compound & case & method & remark & lower bound of log10 of the TiN(100)-to-Si3N4 uptake-rate ratio at 150 °C & lower bound of log10 of the TiN(100)-to-Si3N4 uptake-rate ratio at 250 °C & lower bound of log10 of the TiN(100)-to-Si3N4 uptake-rate ratio at 350 °C & upper limit of log10 of the uptake rate on TiN(100) over that on Si3N4 at 150 °C & upper limit of log10 of the uptake rate on TiN(100) over that on Si3N4 at 250 °C & upper limit of log10 of the uptake rate on TiN(100) over that on Si3N4 at 350 °C \\
\hline
bare TiN(100) compared with a-Si3N4 terminated by 4.3 NH2 and 4.3 NH groups per nm² & initial uptake of (2,4-dimethylpentadienyl)(ethylcyclopentadienyl)ruthenium after the inhibitor butanethiol (100 Pa; a layer with a one-molecule gap in each cell wherever it stays), precursor partial pressure 10 Pa & transition-state theory on optB88-vdW//r2SCAN+rVV10 (no better than guessing on published processes) & r2SCAN+rVV10 missed its lab check on sticking probabilities; first steps on ideal surfaces, not a film's selectivity; one patch of a glass that a learned potential made; the limits are for a further step that takes 1 s or no time; the slab has a lower form; this approach missed its lab check on selectivity; uptake on Si3N4 may be too low; uptake on TiN(100) may be too low & -66.9 & -48.2 & -41.4 & -52.3 & -43.0 & -37.1 \\